## alpha-CuInSe2
DFT-LDA results
remark: doubtful: it includes the strain energy of another functional's geometry
enthalpy of formation: -0.40 eV/atom
measured: formation enthalpy -200 kJ/mol

## chalcopyrite MgGeP2
DFT-LDA results
enthalpy of formation: -0.30 eV/atom

## Al2 Si1 Te1 (I-42d, no. 122)
DFT-LDA results
enthalpy of formation: -0.11 eV/atom

## Al1 As3 In4 N2 (R3m, no. 160)
r²SCAN+SOC results
enthalpy of formation: -0.18 eV/atom

## CsNa2SbSe3S (Cm)
PET-OMat-S (machine-learned potential) results
enthalpy of formation: -0.81 eV/atom

## As3 Ga1 P2 Sb4 (I-4m2, no. 119)
r2SCAN meta-GGA results
enthalpy of formation: 0.20 eV/atom

## Ag2 Ca2 Sr1 Zn1 (C2/m, no. 12)
r²SCAN+D3(BJ) results
enthalpy of formation: -0.21 eV/atom

## Zn2OS (I-42d)
HSE06 hybrid DFT results
enthalpy of formation: -1.19 eV/atom

## Cu2 Si1 (Immm, no. 71)
HSE06 hybrid DFT results
enthalpy of formation: 0.04 eV/atom

## Cu2 Ti1 (Cmcm, no. 63)
SevenNet-l3i5 (machine-learned potential) results
enthalpy of formation: -0.13 eV/atom

## C2 Ta1 Ti3 (P63/mmc, no. 194)
SevenNet-0 (machine-learned potential) results
enthalpy of formation: -0.65 eV/atom

## Mg5ZnO6 (P4/mmm)
HSE06 hybrid DFT results
remark: doubtful: it includes the strain energy of another functional's geometry
enthalpy of formation: -2.61 eV/atom